Calculated properties

With PET-OMat-S (machine-learned potential), we obtain for 1T-vanadium(IV) telluride (P-3m1, no. 164) (remark: doubtful: it includes the strain energy of another functional's geometry) a ΔEf of -0.29 eV atom⁻¹.

Calculations on Cd3In (R-3m, no. 166) with MACE-MPA-0 (machine-learned potential) (remark: doubtful: it relaxed to a cell whose proportions differ from the given one's by over 8%) yield a ΔEf of 0.02 eV atom⁻¹.

Calculations on TiSnP2N6 (Imm2, no. 44) with GGA-PBE (remark: doubtful) yield a ΔEf of -0.34 eV atom⁻¹.

Calculations on MgGeAs2 (I-42d) with r2SCAN+rVV10 yield a ΔEf of -0.35 eV atom⁻¹.

With GGA-PBE, we obtain for Ta4WC5 (I4/m) a ΔEf of -0.48 eV atom⁻¹.

With SevenNet-l3i5 (machine-learned potential), we obtain for Ta3HfMn2Sb2 (Pm, no. 6) a ΔEf of -0.06 eV atom⁻¹.

With LDA, we obtain for PbCdTe2 (R3m) a ΔEf of -0.14 eV atom⁻¹.

Calculations on zinc-blende gallium bismide with GGA-PBE (remark: doubtful: it includes the strain energy of another functional's geometry) yield a ΔEf of 0.00 eV atom⁻¹.